Computed values

- α-cristobalite SiO2(101) with 4.9 NH2 per nm², band of the antisymmetric C-H stretch of CH3 bonded to Si (6 modes per cell) at the reacting site after the step N-H* + SiMe3(NMe2) → N-SiMe3* + HNMe2, 1.6 nm² cell: DFT (PBEsol) (remark: not checked against measurements; one of several forms of this termination; the product may have lower forms; rough, from few k-points) total in-plane IR intensity per cell (both components added) 41 km/mol
- H-saturated Si(100)-2×1 (two H per dimer, one on each Si), band of the C-H stretch of CH3 bonded to N (one mode per cell) at the reacting site after the step Si-H* + Hf(NEtMe)4 → Si-NEtMe* + HfH(NEtMe)3, slab model with a cell area of 1.2 nm²: r2SCAN+rVV10 (remark: not checked against measurements; this method's intensities are noisy on Si and Ge, and weak ones by twofold or more; the product may have lower forms) IR intensity per cell from the dynamic dipole normal to the surface 15 km/mol